Computed values

crystal; space group; method; result
Dy5Mo2O12; C2, monoclinic; r2SCAN+U; single-crystal elastic constant C46 15.8 GPa
Zr2TiInN; P4/mmm, tetragonal; r2SCAN meta-GGA; "Zr-4d N(E_F) per eV per Zr atom 0.65; Ti-3d N(E_F) per eV per Ti atom 0.27; In-5s N(E_F) per eV per In atom 0.005; In-5p N(E_F) per eV per In atom 0.046; N-2p N(E_F) per eV per N atom 0.041"
CeAgTeS; R-3m, rhombohedral; r2SCAN+rVV10; "formation energy relative to the convex hull 12 meV/atom; cohesive energy 4.67 eV per atom; crystallographic density D_x 6.24 g cm⁻³; E_form (SOC) -1.388 eV per atom"
La5Sb4As; I4/mmm, tetragonal; r2SCAN+rVV10; formation energy from the elements -1.56 eV per atom
MgV4O8F4; P1; HSE06 hybrid DFT; calculated band-gap energy 2.43 eV
Ti4CrCo3; P4/mmm; r2SCAN meta-GGA; compression modulus 152 GPa
CuAl2CrTi2S8; Cm; r2SCAN meta-GGA; density of states at the Fermi level 0.059 per eV per atom
NiIr5; Cm; r2SCAN meta-GGA; "average partial charge on nickel by Bader partitioning 0.37 e; average partial charge on iridium by Bader partitioning -0.07 e"